When MnIr2Ni6 (001) [P-1, triclinic] (5.4 Å thick) is calculated with DFT (PBEsol) (remark: not the ground state), the WF is 4.6 eV. When Y3Pd2Sn3 (10-10) [P-62m, hexagonal] (6.5 Å thick) is calculated with MACE-MPA-0 (machine-learned potential), the surface energy is 1.2 J m-2.